| crystal | space group | system | theory | remark | solute-vacancy binding energy (positive if they attract) [eV] |
|---|---|---|---|---|---|
| Ti2CN | I41/amd | vacancy-mediated migration of molybdenum, atomically ordered alloy, impurity substituting for titanium and paired with a vacant titanium site | RPBE on r2SCAN geometries | not checked against measurements | 0.35 |